DFT results

## Ce-doped polar orthorhombic Hf₀.₅Zr₀.₅O₂ (Pca2₁) with Ce on 6.25% of cation sites, (111) film at +1% biaxial strain, one quasi-random Hf15Zr15Ce2O64 cell
DFT (LDA) results
remark: not checked against measurements
unit-cell edge length a: 5.233 angstrom
b-axis length: 5.050 angstrom
lattice constant c: 5.062 angstrom

## bare Ru(0001), methoxo(methyl)bis(methylcyclopentadienyl)hafnium adsorbed on a full inhibitor layer of acetic acid (bound by AcOH → C2H3O2* + ½ H2; 7.6 per nm²), 1.57 nm² cell
r²SCAN+rVV10 results
smallest adsorbate–inhibitor H–H separation: 2.20 angstrom
height of the precursor Hf atom above the topmost heavy atom of the undisturbed layer: 4.2 angstrom
sum of the Bader net atomic charges over the adsorbed molecule: 0.00 e

## O vacancy occupied by two H in amorphous Ga-Zn oxide with Ga:Zn = 2:1, mean over sites
DD-PBE0 + transition-state theory with r²SCAN prefactors results
remark: a learned potential made the glass; not checked against measurements
log10 rate constant (s⁻¹) for the lowest-barrier conversion of two metal-bound H into one metal-bound H and a hydroxyl, q = 0, T = 100 °C: -10.3
log10 rate constant (s⁻¹) for the lowest-barrier conversion of two metal-bound H into one metal-bound H and a hydroxyl, q = 0, T = 250 °C: -3.5
log10 rate constant (s⁻¹) for the lowest-barrier conversion of two metal-bound H into one metal-bound H and a hydroxyl, q = 0, T = 400 °C: 0.3

## Si-terminated B20 CoSi(111) with a flat, clean surface, cut with its top layer 0.24 Å above the next (Co) layer, primitive surface cell
r²SCAN + Boltzmann transport results
remark: this method missed its lab check on pure metals; leaves out conduction by topological surface states; a lower electronic state was found but not used
degree of diffuse electron scattering, 1 - p (0 when purely specular): 0.490
(ρ − ρ_bulk)·d per surface of a thick film: 110.42 μΩ cm nm
complement of the specularity parameter, 1 - p, before structural relaxation (0 for specular scattering): 0.499
excess resistivity × film thickness per surface, thick-film limit, assuming completely diffuse surface scattering: 225.39 μΩ cm nm

## tungsten, Rh_W
DFT-PBEsol results
remark: a doubtful electronic state; this method missed its lab check
hydrostatic strain-induced shift in formation energy at ΔV/V = -1.5%: -51 meV
hydrostatic strain-induced shift in formation energy at ΔV/V = +1.5%: 46 meV
formation energy shift under -2% in-plane biaxial strain on (110): -106 meV
formation energy shift under +2% in-plane biaxial strain on (110): 48 meV
change in defect formation energy at -1% strain under uniaxial stress along [100]: -24 meV
change in defect formation energy at +1% strain under uniaxial stress along [100]: 5 meV

## appearance of Cl⁺ from gaseous SiOCl₂ under electron impact (co-products: SiOCl + 2 e⁻)
ωB97M-V//ωB97X-D3(BJ) results
remark: not checked against measurements
0 K thermochemical limit for the reaction: 17.33 eV

## silicon, Rh_Si, charge 0, spin 1/2, about C3v symmetry, nucleus: Si with 4 Si at 2.35 to 2.36 Å, 7.79 Å from the atom with the most spin, mean of 3 alike
DFT-HSE06 results
remark: sensitive to the k-mesh; the isotropic part lacks core polarization
isotropic hyperfine interaction with the ²⁹Si nucleus: -11.8 MHz
anisotropic ²⁹Si hyperfine constant b (A∥ = a + 2b): -1.83 MHz

## α-alumina (space group R3̄c), Se_O, net spin 0 μB at charge +2 and 1 μB at charge +1
DD-r²SCAN results
remark: one charge is never the lowest (negative U); a lower electronic state was found; one vibration describes it poorly; such values missed their lab check
dimensionless Huang–Rhys coupling constant S for the defect relaxing in charge state +2 from its charge +1 geometry: 60
effective phonon energy ħΩ in charge state +2, along the +2/+1 configuration coordinate: 38 meV
dimensionless Huang–Rhys coupling constant S for the defect relaxing in charge state +1 from its charge +2 geometry: 96
effective phonon energy ħΩ in charge state +1, along the +2/+1 configuration coordinate: 27 meV
luminescence band width at 0 K for capture of an electron by the defect with charge +2: 0.70 eV

## an isolated pair of neutral B and Bi atoms, lowest electronic state found, relative to the separate atoms
scalar-relativistic Hartree-Fock results
remark: not checked against measurements
interaction potential at an internuclear distance of 0.2 Å: 6618.9 eV
interaction potential at an internuclear distance of 0.25 Å: 4136.8 eV
interaction potential at an internuclear distance of 0.3 Å: 2734.2 eV
interaction potential at an internuclear distance of 0.35 Å: 1864.6 eV
interaction potential at an internuclear distance of 0.4 Å: 1315.6 eV
interaction potential at an internuclear distance of 0.45 Å: 958.2 eV

## pair of neutral Al and Pb atoms in vacuum, lowest electronic state found
scalar-relativistic r²SCAN results
energy separation of the two lowest-lying electronic configurations found at an internuclear distance of 1.2 Å: 0.93 eV
energy separation of the two lowest-lying electronic configurations found at an internuclear distance of 1.8 Å: 0.89 eV
energy separation of the two lowest-lying electronic configurations found at an internuclear distance of 2 Å: 0.21 eV
energy separation of the two lowest-lying electronic configurations found at an internuclear distance of 2.2 Å: 0.33 eV
energy separation of the two lowest-lying electronic configurations found at an internuclear distance of 2.4 Å: 0.74 eV

## polar orthorhombic (space group No. 29) ZrO₂ co-substituted with Y (6.25% of cation sites) and Si (3.12% of cation sites) plus compensating O-site vacancies (1.56% of O sites), stress-free, one quasi-random Zr29Y2SiO63 cell, single domain, axis 1 the long one and 3 along the polarization as counted from fluorite
r²SCAN+rVV10 results
remark: not checked against measurements
C44: 70 GPa
C55: 65 GPa
C66: 102 GPa

## reaction Al(CH3CH(CH2)CH3)(N(CH3)2)* → Al(CH3CH(CH2)CH3)* + N(CH3)2* on Al-terminated Al3Ti(110)
r²SCAN+rVV10//rev-vdW-DF2 results
remark: the same calculation in rev-vdW-DF2 missed its lab check
reaction barrier measured from the adsorbed reactant: 0.90 eV